Calculated properties

r²SCAN predicts that Co$_{2}$PdSe$_{4}$ (space group C2/m) has a D(E) averaged from about 0.4 eV below to about 0.4 eV above E$_{F}$ of 0.488 states/eV per atom, a G$_{Hill}$ of 35.81 GPa, a Hill Young's modulus E$_{H}$ of 95.02 GPa, a ΔE$_{mix}$ vs. C2/m Pd$_{3}$Se$_{4}$ and C2/m Co$_{3}$Se$_{4}$ of -0.276 meV/atom, a Voigt-Reuss-Hill Poisson ratio ν$_{VRH}$ of 0.327 and a longitudinal acoustic velocity (polycrystalline average) of 4.385 km s⁻¹.
PBEsol gives an Al$_\text{Ag}$ center in elemental silver (Ag) (on 1 of 27 sublattice sites) (remark: doubtful) a D(E) averaged from about 0.4 eV below to about 0.4 eV above E$_{F}$ of 0.314 states/eV per atom.
LDA predicts that ordered CdGe$_{0.5}$Si$_{0.5}$P$_{2}$ (space group I$\bar{4}$) has a c$_{33}$ of 112.2 GPa, a c$_{44}$ of 55.07 GPa, a Voigt-Reuss-Hill Poisson ratio ν$_{VRH}$ of 0.291, a longitudinal acoustic velocity (polycrystalline average) of 5.634 km s⁻¹, an aggregate shear-wave velocity V$_{S}$ of 3.061 km s⁻¹ and a Debye temperature Θ$_{D}$ from the average sound velocity of 368.0 K.
r2SCAN+SOC predicts that an Al$_\text{Y}$ (q = 0) center in Y$_{2}$Ni$_{4}$AlSi$_{3}$ (space group P$\bar{4}$m2) (pure-element reservoirs, 30-atom supercell) (remark: doubtful: it includes the strain energy of another functional's geometry) has a ΔE$_{f}$ of 3.41 eV.
PBEsol gives a neutral Rb vacancy (12-fold site) in Rb3NiO2 (space group P41212) (24-atom cell) a D(E) averaged from about 0.4 eV below to about 0.4 eV above E$_{F}$ of 0.484 states/eV per atom, a degree of spin polarisation around E$_{F}$ of -99.56 %, a total magnetization of the cell of 5 Bohr magnetons and a maximum local spin moment of 0.931 Bohr magnetons.
r²SCAN gives a (001)-oriented surface of dicobalt germanide (Co$_{2}$Ge) (space group P4/nmm) (11.7-Å-thick slab) a total magnetic moment per atom of 0.90 μ_B/atom.
PET-OMat-S (machine-learned potential) gives a Sn$_\text{Al}$ center (site 1 of 5) in In$_{2}$Al$_{5}$As$_{6}$Sb (space group Cm) (on 1 of 10 sublattice sites) a substitutional energy of 1.04 eV.
HSE06 predicts that ZrGe$_{3}$ (space group Cmcm) (remark: doubtful: it includes the strain energy of another functional's geometry) has a heat of formation of -0.41 eV/atom.
LDA gives a (110) film of Sc2PtPd (about 9 Å thick) a work function φ of 3.86 eV.
vdW-DF2 gives an As$_\text{Se}$ center in Pb$_{2}$SnS$_{2}$Se (space group P$\bar{3}$m1) (on 1 of 4 sublattice sites) (remark: doubtful: it includes the strain energy of another functional's geometry) a substitutional energy of 1.85 eV.
LDA gives a Ti$_\text{i}$ (q = 0) center in ScTi$_{2}$VO$_{6}$ (space group R3) (pure-element reservoirs, 40-atom supercell) (remark: doubtful: it includes the strain energy of another functional's geometry) a ΔE$_{f}$ of -0.30 eV.
BEEF-vdW gives a (11$\bar{2}$0)-oriented surface of TiTaCN (space group R3m) (7.7-Å-thick slab) a work function φ of 3.88 eV.